DFT results

The (111) surface of Ni2TiO4 (Fd-3m) (ending in half a plane of Ni over 4 O) was studied in r²SCAN+U, where its empty surface states below conduction bottom equals 1.34 eV and its tensile surface stress averaged over directions equals -1.6 N/m.
The (001) surface of IrP3O9 (P-1) (ending in half a plane of Ir over O) was studied in r2SCAN meta-GGA, where its empty surface states below conduction bottom equals 2.62 eV and its tensile surface stress averaged over directions equals -0.3 N/m.
Within r2SCAN meta-GGA, Sr<sub>3</sub>Ga<sub>3</sub>N<sub>5</sub>(10-1) surface (P-1) (top layer Sr, then Ga) is found to have an empty surface states below conduction bottom of 0.56 eV and a tensile surface stress averaged over directions of 1.8 N/m.
BaZn<sub>3</sub>(BO<sub>3</sub>)<sub>2</sub>F<sub>2</sub>(0001) surface (P-3) (top layer a half-occupied layer of Ba, then F) was studied in r2SCAN meta-GGA, where its empty surface states below conduction bottom equals 0.16 eV and its tensile surface stress averaged over directions equals -0.3 N/m.
Within r2SCAN meta-GGA, the (001) surface plane of iron trialuminide (FeAl<sub>3</sub>) (P4<sub>2</sub>/mnm) (top layer Al, then FeAl) is found to have an empty surface states below conduction bottom of 0.29 eV and a tensile surface stress averaged over directions of -0.7 N/m.
Within r2SCAN meta-GGA, Sr<sub>3</sub>MgGe<sub>2</sub>(121) surface (Ibam) (top layer Sr, then Sr) is found to have an empty surface states below conduction bottom of 0.34 eV and a tensile surface stress averaged over directions of 0.1 N/m.
Within r²SCAN+U, BaMn<sub>2</sub>Si<sub>2</sub>O<sub>7</sub>(001) surface (C2/c) (top layer MnO, then O) is found to have an empty surface states below conduction bottom of 0.52 eV and a tensile surface stress averaged over directions of 0.8 N/m.
Within r2SCAN meta-GGA, the (110) surface plane of AgHfO(PO<sub>4</sub>) (C2/c) (top layer Ag (out of AgP), then O, P (out of AgP) and O) is found to have an empty surface states below conduction bottom of 0.13 eV and a tensile surface stress averaged over directions of 2.3 N/m.
zincblende aluminum antimonide(110) surface (top layer AlSb, then AlSb) was studied in r²SCAN+rVV10, where its empty surface states below conduction bottom equals 0.54 eV and its tensile surface stress averaged over directions equals 0.6 N/m.
Mg<sub>3</sub>VO<sub>4</sub>(10-1) surface (P2/c) (top layer Mg<sub>3</sub>VO<sub>4</sub>, then Mg<sub>3</sub>VO<sub>4</sub>) was studied in r²SCAN+U, where its empty surface states below conduction bottom equals 1.35 eV and its tensile surface stress averaged over directions equals 3.1 N/m.
Within r2SCAN meta-GGA, the (10-10) surface of Nd3NiGaS7 (P63) (ending in half a plane of Ni over 2 S) (remark: 4f levels left out) is found to have an empty surface states below conduction bottom of 0.53 eV and a tensile surface stress averaged over directions of -0.3 N/m.
cubic antiperovskite Ca<sub>3</sub>BiN(210) surface (top layer a half-occupied layer of CaBi, then Ca<sub>2</sub>N) was studied in r2SCAN meta-GGA, where its empty surface states below conduction bottom equals 0.15 eV and its tensile surface stress averaged over directions equals 0.1 N/m.